Calculated properties

[HLE17] BaSrHf3O8 (Cm): theoretical energy gap = 4.63 eV